trigonal Fe8GaHf3 (P3m1) by r²SCAN → density 10.38 g/cm³, energy above competing phases 57 meV/atom, cohesive energy 5.12 eV/atom, states at Fermi level 0.54 per eV per atom
trigonal BaO6PbTe (P312) by HSE → volume 16.6 Å³/atom